DFT results

When a surface Cu atom (bonded to 9 Cu, and to C of the adsorbate; 0.1 Å above the adsorbate-free surface's top heavy atom; one of 3 alike) beside reacted tricarbonyl(1,3-cyclohexadiene)ruthenium (split into C8H8O2Ru (on Cu) and CO (on Cu)) on clean Cu(111) (coverage 1.14 per nm²) is calculated with PBEsol ΔSCF on r²SCAN+rVV10 geometries (remark: its lab check passed, but had no case like this; other products may be lower), the BE(Cu 2p3/2) relative to the Fermi edge with single-line experimental calibration is 933.02 eV and the Cu 2p3/2 binding energy shift relative to the substrate peak is 0.21 eV.